DFT results

Task: estimate the GGA-PBEsol result for Ta diffusing interstitially in zinc-blende BAs (path: the lowest for long-range travel, charge 0) (remark: a rival form or path lies close; not checked against measurements).
Answer: ΔV_m (> 0 if the migration barrier rises under compression) 7.3 Å^3, minimum ∂E_m/∂ε_biax over orientations, (001) plane, tensile strain positive -138 meV/%, dE_m/dε for in-plane biaxial strain, (001) plane (ε > 0 in tension, max. over orientations) -66 meV/%, lowest (signed) strain coefficient of the migration energy among orientations, under uniaxial tension along [110] -190 meV/% and upper limit over orientations of the slope of hopping barrier versus tensile strain, uniaxial loading along [110] 88 meV/%

Q: What does r2SCAN+rVV10//rev-vdW-DF2 give for the sublimation Al2(NMe2)4(Me)2(s) → Al2(NMe2)4(Me)2(g) (ordered model of a disordered molecular solid, space group P21/c, 4 formula units in the primitive cell, assumed isostructural with the gallium analog) (remark: the same calculation in rev-vdW-DF2 missed its lab check on differences between like compounds)?
A: The molar sublimation enthalpy Δ_subH_m(298 K) is 107.0 kJ/mol.

Q: What does rev-vdW-DF2 give for the band of the symmetric C-H stretch of CH3 bonded to N (5 modes per cell) at the reacting site after the step O-H* + Hf(NMe2)4 → O-Hf(NMe2)3* + HNMe2 on OH/H-terminated AlN(10-10) (one OH on each surface Al, one H on each surface N) (0.9 nm² surface cell) (remark: not checked against measurements; the product may have lower forms)?
A: The per-cell infrared absorption intensity for light polarized normal to the surface is 73 km/mol.

Q: What does r2SCAN ΔSCF on r2SCAN+rVV10 geometries give for a surface In atom (bonded to 5 O, and to Cl of the adsorbate; 1.1 Å below the adsorbate-free surface's top heavy atom; one of 3 alike) beside reacted HfCl4 (split into Cl3Hf (on In and O) and Cl (on In)) on clean (111) facet of bixbyite-structured In₂O₃ (adsorbate coverage of 0.56 per nm²) (remark: its lab check passed, but had no case like this; other products may be lower)?
A: The In 3d5/2 binding energy shift relative to the substrate peak is 0.47 eV, the In 3d5/2 initial-state shift vs. the substrate line is 0.43 eV and the ΔBE_final(In 3d5/2) vs. substrate peak is 0.04 eV.

Task: estimate the optB88-vdW//rev-vdW-DF2 result for the reaction CH₃OH* → CH₃O* + H* on Ru(0001) precovered with 1.3 DMBD per nm² (1.59 nm² cell, dmbd: 2,3-dimethylbutadiene) (remark: not checked against measurements).
Answer: energy change of the surface reaction, each species adsorbed on its own -0.50 eV

Q: What does rev-vdW-DF2 give for Ga-site As in free-standing GaSe single layer (remark: a lower bound, as the guest's own compounds aren't counted; not checked against measurements)?
A: The E_form (neutral, Ga-rich, solid As reservoir) is 2.20 eV and the E_form (neutral, Se-rich, solid As reservoir) is 1.15 eV.

Q: What does LAK ΔSCF on r2SCAN geometries give for a Zn atom (with a share of the trapped electrons; neighbours O at 2.02, 2.07 and 2.17 Å; nearest metal Zn at 2.40 Å; 3.74 Å from the defect) at interstitial H (charge -1; as a hydroxyl; nearest metals Ga at 2.4 Å, Ga at 2.5 Å, Zn at 2.8 Å, Ga at 2.8 Å and Zn at 3.3 Å) in amorphous Ga-Zn-O with Ga:Zn = 1:2 (remark: not checked against measurements; a learned potential made the glass; it may ionize in a larger cell; metals trap two of the electrons, and in HSE06 such forms are almost never as stable as charge +1; includes a lasting rearrangement of the glass; without the cell's charged background, about 0.2 eV higher per unit of positive charge)?
A: The Zn 2p core-level binding energy shift relative to the Zn average in the defect-free film is -0.55 eV.

Q: What does r2SCAN+rVV10//rev-vdW-DF2 give for Si2H6 adsorbed on Si-terminated NbSi2(10-12) precovered with 9.1 Cl per nm² (1.53 nm² cell) (remark: the same calculation in rev-vdW-DF2 missed its lab check on clean surfaces; the surface itself rearranges; the layer rearranges into a lower form than its reference; an adsorbed state may be short-lived; it may split as it lands; the layer has a lower arrangement that the search missed; the search may have missed a lower arrangement of the layer; may include a further rebuilding of the surface)?
A: The adsorption energy E_ads (negative = bound) is -0.31 eV.